Calculated properties

amorphous HfO2 with 6.7 OH per nm², surface O atom (bonded to H and Hf, and to Si of the adsorbate; donating an H bond to Cl; 0.1 Å below the adsorbate-free surface's top heavy atom; one of 2 alike) beside intact adsorbed Si2Cl6, coverage 0.84 per nm²
functional: PBEsol ΔSCF on r²SCAN+rVV10 geometries
remark: its lab check passed, but had no case like this; one small patch, and a learned potential made the glass; at best metastable, as a reacted form is lower
BE(O 1s) relative to E_vac of the surface prior to adsorption (single-line experimental calibration): 536.71 eV
O 1s relative binding energy (substrate line set to zero): 2.19 eV

lead zirconate titanate 50/50 [R3m], Be incorporated on the Zr sublattice (BeZr)
functional: DD-RSH-CAM
remark: a further charge may be stable
maximum stable charge state: 0.00 e
lowest charge state that is stable: -2 e

(101) surface of α-cristobalite SiO2 with 4.9 Q³ silanols/nm², gain peak (mostly the O-H stretch of OH bonded to Si) in the infrared difference spectrum (after less before, reacting groups only, field normal to the surface, 20 cm-1 line width) of the step O-H* + RuCpEt(CO)2 → O-Ru(C5H5)(CO)2* + C2H6, supercell cross-section 1.6 nm²
functional: r²SCAN+rVV10
remark: not checked against measurements; the product may have lower forms
increase in IIR per cell, reported as one line of the same peak amplitude: 5.7 km/mol

substitutional Co on the Ni site at the Σ7(321)[-111] symmetric tilt grain boundary in CsCl-type NiAl, boundary loaded with 3.26 solute atoms per nm²
functional: r²SCAN
smallest distance between an cobalt atom and any aluminum atom: 2.39 Å
smallest distance between an cobalt atom and any nickel atom: 2.79 Å
Bader partial charge on the Co solute: -2.09 e
expansion normal to the boundary relative to the clean boundary: 0.01 Å

bare monoclinic ZrO2(001), ordered monolayer of the sulfonic acid C4H10O3S (R-SO3H → RSO3* + H*, R = butyl, H* on a surface anion), 2.48 molecules per nm², 2 per cell
functional: r²SCAN+rVV10 on rev-vdW-DF2 geometries
remark: not checked against measurements; the surface may rebuild to a lower form; includes a rearrangement of the surface
SAM formation energy per molecule vs the unfunctionalized surface and gas-phase precursor (negative if exothermic): -3.37 eV

the reaction Ru(acac)3* → Ru(acac)2* + acac* on Ru(0001) precovered with 3.1 C2H5 per nm², 1.59 nm² cell, acac: acetylacetonate
functional: RPBE//rev-vdW-DF2
remark: a lower path may have been missed; only an estimate, as no saddle converged; the reactant is unbound in this method, so this means little
transition-state energy relative to the adsorbed reactant: 1.36 eV

wurtzite AlN [P63mc], Si on Al's site next to a vacancy of N, net spin 0 μB at charge 0 and 1 μB at charge -1
functional: HISS
ΔQ (0/-1): 1.64 amu^½ Å
maximum displacement of any atom between the q = 0 and q = -1 geometries: 0.20 Å

aluminium [Fm-3m], Ar bound to a monovacancy, 1 bar Ar, equilibrium vacancies, compound phases excluded
functional: RPBE on rescaled r²SCAN geometries
remark: not checked against measurements
log10 of the argon solubility (atoms per host atom) at 100 °C: -76.6
log10 of the argon solubility (atoms per host atom) at 400 °C: -45.3
log10 of the argon solubility (atoms per host atom) at 800 °C: -30.8

Al-O bond breaking by acid hydrolysis (H3O⁺, aqueous) in the AlF2(H2O)-OAl(OH)2(H2O) cluster model of Al2O3, with 3 extra water molecules treated explicitly, 1 mol L⁻¹ etchant, via hydrolysis
functional: ωB97M-V/SMD//B3LYP-D4
remark: this method missed its lab check; the metal has fewer neighbors than in many solids, so may react far more easily than its film; the metal may hold too few waters; ωB97M-V's barriers on metals are below measured ones; forms with a further bridge, which can be much lower, were left out
Gibbs free energy barrier at 25 °C (largest rise from the reactants or any preceding minimum): 42.2 kJ/mol
log10(k_Eyring/s⁻¹) per bond at 25 °C with 1 mol/L etchant: 5.4

(110) face of bare tungsten, ordered monolayer of the carboxylic acid C11H5F17O2 (R-COOH → RCOO* + ½ H2, R = 1H,1H,2H,2H-perfluorodecyl), 2.83 molecules/nm², 1 per cell
functional: r²SCAN+rVV10 on rev-vdW-DF2 geometries
remark: this kind of calculation missed its lab check; such changes were mostly too negative; a carboxylate has bent over, and binds through its carbon too
work function shift relative to the uncoated surface: 0.44 eV

cubic boron nitride, vacancy–C defect pair (VN–CN), charge +1, spin 1/2, about Cs symmetry, nucleus: B with 4 N at 1.55 to 1.60 Å, 2.41 Å from the atom with the most spin, mean of 2 alike
functional: PBEsol on HSE06 geometries
isotropic ¹¹B hyperfine coupling constant: 5.16 MHz
axial part b of the boron-11 hyperfine tensor (where A∥ = a + 2b): 0.84 MHz
nuclear quadrupole coupling constant of ¹¹B: 0.61 MHz
spin-up minus spin-down electron count in the atom's Voronoi cell: 0.007 electrons

hydroxylated cubic bixbyite In2O3(111) (3.4 bridging OH/nm²), Cl atom (bonded to 2 In of the surface) of reacted SiMe3Cl (split into C3H9Si (on O) and Cl (on In)), at a coverage of 0.56/nm²
functional: PBEsol ΔSCF on r²SCAN+rVV10 geometries
remark: its lab check passed, but had no case like this; other products may be lower
BE(Cl 2p3/2) relative to E_vac of the surface prior to adsorption (single-line experimental calibration): 202.40 eV

polar Pca2_1 ZrO2(001) slab between the B faces of two TiB2(0001) electrodes shorted together, 8-cation-layer film, TiB2 (AlB2 structure) strained to the film lattice, abrupt monodomain model, polarization referenced to the cubic fluorite phase and pointing from the first layer to the last
functional: r²SCAN+rVV10
remark: not checked against measurements
electronic density of states D(EF) in cation layer 1: 0.054 per eV per cation
electronic density of states D(EF) in cation layer 2: 0.0029 per eV per cation
electronic density of states D(EF) in cation layer 3: 0.00014 per eV per cation
electronic density of states D(EF) in cation layer 4: 1.2e-05 per eV per cation
electronic density of states D(EF) in cation layer 5: 1.9e-05 per eV per cation
electronic density of states D(EF) in cation layer 6: 0.00026 per eV per cation

subsurface S_i in Ti(0001), S areal density 1.9 nm⁻², energetically preferred site between 2.15 and 4.3 Å deep
functional: rev-vdW-DF2
remark: magnetic, but relaxed without spin
maximum displacement of the host atoms: 0.43 Å
energy cost of distorting the host lattice: 1.00 eV

germanium, substitutional Nb (NbGe), at the measured lattice, charge -1, spin 1, about Td symmetry, nucleus: Ge with 3 Ge at 2.44 Å and 1 Nb at 2.53 Å, 2.53 Å from the atom with the most spin, mean of 4 alike
functional: HSE
remark: the isotropic part lacks core polarization
⁷³Ge A-tensor principal component with the smallest absolute value: 17.0 MHz
⁷³Ge principal hyperfine coupling constant of intermediate magnitude: 17.0 MHz
principal component of A(⁷³Ge) with the largest absolute value: 18.3 MHz

the reaction SiHCl3* → SiHCl2* + Cl* on Si-terminated Mo3Si(110) precovered with 3.0 CO per nm², 1.35 nm² cell
functional: harmonic transition-state theory on optB88-vdW//rev-vdW-DF2
remark: the same calculation in rev-vdW-DF2 missed its lab check on clean surfaces' barriers; DFT didn't follow the whole path
log10 of the forward rate coefficient in s⁻¹ at 200 °C: 10.7
log10 of the forward rate coefficient in s⁻¹ at 300 °C: 11.0
log10 of the forward rate coefficient in s⁻¹ at 400 °C: 11.1
log10 of the reverse reaction rate per site in s⁻¹ at unit coverages and 300 °C: 4.6

BH2 on Ir(111) with 1.9 hfac nm⁻² preadsorbed, 1.61 nm² cell, hfac: hexafluoroacetylacetonate
functional: r²SCAN+rVV10//rev-vdW-DF2
remark: the same calculation in rev-vdW-DF2 missed its lab check on clean surfaces
formation energy (reference species: BH3(g), H2(g)): -2.52 eV

rearranged form of amorphous Al2O3 with OH, then modified (added HF: 0.9 per nm²), recoil ejection of F from the surface, kick along the outward normal to the F atom, which has 1 F-Al bond to the surface and lies 0.72 Å below the highest atom, 1.11 nm² cell at 0 K
functional: r²SCAN molecular dynamics
remark: not checked against measurements; a learned potential made the glass
outward E_kin of F after escape (estimate for 8.697 eV recoil): 0.34 eV
outward E_kin of F after escape (estimate for 10.32 eV recoil): 2.22 eV